Computed values

Q: What does DFT (LDA) give for NbRh₆V in P6̄m2, #187?
A: The calculated E_g is 0.00 eV.

Task: estimate the HSE12 result for AlSiY₂ in Amm2, #38.
Answer: calculated E_g 0.00 eV

Task: estimate the rev-vdW-DF2 result for C₆H₁₂N₂PdS₄ in P1̄, #2 (remark: doubtful).
Answer: m_e* 5.13 m₀

Task: estimate the DFT-PBEsol result for Ta2Au in I4/mmm.
Answer: cell volume per atom 17.2 Å^3/atom